Computed values

W$_4$Ti (Fmmm) by DFT-PBE => average DOS within approximately ±0.2 eV of the Fermi level 0.680 states/eV per atom